Computed values

## Ba1 Sr4 Zn1 (space group P4/mmm, no. 123)
DFT (PBEsol) results
D(E) averaged from about 0.2 eV below to about 0.2 eV above E<sub>F</sub>: 1.269 states/eV per atom
Voigt–Reuss–Hill shear modulus: 8.27 GPa
Young's modulus (Voigt–Reuss–Hill average): 20.75 GPa
elastic modulus C<sub>11</sub>: 33.50 GPa
elastic modulus C<sub>12</sub>: 1.30 GPa
elastic modulus C<sub>13</sub>: 9.89 GPa

## Mn1 Ni3 (space group P6<sub>3</sub>/mmc, no. 194), (0001) face, 8.1 Å film
DFT (PBEsol) results
D(E) averaged from about 0.2 eV below to about 0.2 eV above E<sub>F</sub>: 1.425 states/eV per atom
spin polarisation near the Fermi level: -22.50 %
maximum atom-resolved spin moment: 3.470 μB

## Nb2 O8 Ti1 W1 (space group Cmmm, no. 65), (100) face, 10.2 Å film
DFT (r2SCAN) results
D(E) averaged from about 0.2 eV below to about 0.2 eV above E<sub>F</sub>: 0.369 states/eV per atom

## Al5 Co2 Ni2 Pt1 (space group P4/mmm, no. 123)
DFT (PBEsol) results
D(E) averaged from about 0.2 eV below to about 0.2 eV above E<sub>F</sub>: 0.454 states/eV per atom
Voigt–Reuss–Hill shear modulus: 84.90 GPa
Young's modulus (Voigt–Reuss–Hill average): 221.3 GPa
elastic modulus C<sub>11</sub>: 292.0 GPa
elastic modulus C<sub>12</sub>: 114.5 GPa
elastic modulus C<sub>13</sub>: 164.5 GPa